1. ordered ScSI₀.₅Br₀.₅ [Pmm2, No. 25]: r2SCAN+rVV10 shifted to the HSE06 gap static index of refraction (electronic only) 2.34, ion-clamped dielectric constant 5.46, optical constant n at 589 nm 2.51, Δn (long-wavelength limit) 0.139, birefringence at 589 nm 0.203, lowest photon energy with direct absorption coefficient α_dir ≥ 1 μm⁻¹ 2.86 eV
2. RbCaPuBr₆ [P-31c, No. 163]: r2SCAN+rVV10 shifted to the HSE06 gap static index of refraction (electronic only) 1.66, ion-clamped dielectric constant 2.75, optical constant n at 589 nm 1.68, Δn (long-wavelength limit) 0.017, birefringence at 589 nm 0.019, Abbe's number 44
3. Sn₄(C₂O₄)(PO₄)₂ [P2₁/c, No. 14]: r2SCAN shifted to the HSE06 gap static index of refraction (electronic only) 1.87, ion-clamped dielectric constant 3.48, optical constant n at 589 nm 1.92, Δn (long-wavelength limit) 0.108, birefringence at 589 nm 0.126, Abbe's number 23
4. C₁₆H₂₀F₁₂O₄ [P-1, No. 2]: r2SCAN+rVV10 shifted to the HSE06 gap static index of refraction (electronic only) 1.50, ion-clamped dielectric constant 2.24, optical constant n at 589 nm 1.50, Δn (long-wavelength limit) 0.033, birefringence at 589 nm 0.034, Abbe's number 89
5. Ag₄ZrSe₄ [I-42m, No. 121]: r2SCAN+rVV10 shifted to the HSE06 gap static index of refraction (electronic only) 2.62, ion-clamped dielectric constant 6.87, optical constant n at 589 nm 2.90, Δn (long-wavelength limit) 0.031, birefringence at 589 nm 0.025, lowest photon energy with direct absorption coefficient α_dir ≥ 1 μm⁻¹ 2.41 eV
6. RbAuSiH₆ [P1, No. 1]: r2SCAN shifted to the HSE06 gap static index of refraction (electronic only) 1.79, ion-clamped dielectric constant 3.22, optical constant n at 589 nm 1.84, Δn (long-wavelength limit) 0.072, birefringence at 589 nm 0.075, Abbe's number 22
7. SrCaPbCl6 [P42nm]: r2SCAN shifted to the HSE06 gap+SOC static index of refraction (electronic only) 1.77, ion-clamped dielectric constant 3.13, optical constant n at 589 nm 1.81, Δn (long-wavelength limit) 0.044, birefringence at 589 nm 0.046, Abbe's number 25
8. SrLuCuSeS2 [Cmcm]: r2SCAN shifted to the HSE06 gap static index of refraction (electronic only) 2.45, ion-clamped dielectric constant 5.98, optical constant n at 589 nm 2.59, Δn (long-wavelength limit) 0.078, birefringence at 589 nm 0.098, lowest photon energy with direct absorption coefficient α_dir ≥ 1 μm⁻¹ 2.96 eV
9. BaLaAuTeSe₂ [Cmcm, No. 63]: r2SCAN+rVV10 shifted to the HSE06 gap static index of refraction (electronic only) 2.72, ion-clamped dielectric constant 7.42, optical constant n at 589 nm 3.07, Δn (long-wavelength limit) 0.083, birefringence at 589 nm 0.150, lowest photon energy with direct absorption coefficient α_dir ≥ 1 μm⁻¹ 2.21 eV
10. Co₃O₂(BO₃) [Pbam, No. 55]: r2SCAN+U shifted to the HSE06 gap static index of refraction (electronic only) 2.17, ion-clamped dielectric constant 4.69, optical constant n at 589 nm 2.27, Δn (long-wavelength limit) 0.104, birefringence at 589 nm 0.153, Abbe's number 13
11. KCaAl₂F₉ [C222₁, No. 20]: r2SCAN shifted to the HSE06 gap static index of refraction (electronic only) 1.39, ion-clamped dielectric constant 1.94, optical constant n at 589 nm 1.40, Δn (long-wavelength limit) 0.002, birefringence at 589 nm 0.002, Abbe's number 130
12. K₂CaThTe₄ [P2/m, No. 10]: r2SCAN+rVV10 shifted to the HSE06 gap static index of refraction (electronic only) 2.43, ion-clamped dielectric constant 5.90, optical constant n at 589 nm 2.71, Δn (long-wavelength limit) 0.150, birefringence at 589 nm 0.256, lowest photon energy with direct absorption coefficient α_dir ≥ 1 μm⁻¹ 2.67 eV
13. TlHBr [Immm, No. 71]: r2SCAN+rVV10 shifted to the HSE06 gap static index of refraction (electronic only) 2.08, ion-clamped dielectric constant 4.31, optical constant n at 589 nm 2.18, Δn (long-wavelength limit) 0.072, birefringence at 589 nm 0.089, Abbe's number 14
14. Am₂Hf₂O₇ pyrochlore: r2SCAN shifted to the HSE06 gap static index of refraction (electronic only) 2.07, ion-clamped dielectric constant 4.30, optical constant n at 589 nm 2.14, Abbe's number 17, lowest photon energy with direct absorption coefficient α_dir ≥ 1 μm⁻¹ 3.14 eV, theoretical absorption threshold measured from the band-gap energy 0.16 eV
15. Li₂PaNpO₆ [R-3, No. 148]: r2SCAN shifted to the HSE06 gap static index of refraction (electronic only) 2.04, ion-clamped dielectric constant 4.16, optical constant n at 589 nm 2.09, Δn (long-wavelength limit) 0.024, birefringence at 589 nm 0.026, Abbe's number 27
16. Pb4Ti3TeO13 [R3m]: r2SCAN shifted to the HSE06 gap static index of refraction (electronic only) 2.44, ion-clamped dielectric constant 5.98, optical constant n at 589 nm 2.58, Δn (long-wavelength limit) 0.102, birefringence at 589 nm 0.125, lowest photon energy with direct absorption coefficient α_dir ≥ 1 μm⁻¹ 3.35 eV